hexagonal W-Al compound WAl<sub>5</sub> [P6<sub>3</sub>22] by optB88-vdW -> density of states within about 0.4 eV of the Fermi level 0.197 states/eV per atom
tetragonal barium iron selenide (BaFe<sub>2</sub>Se<sub>4</sub>) [I4/m] by TM (remark: not the ground state; doubtful) -> density of states within about 0.4 eV of the Fermi level 0.863 states/eV per atom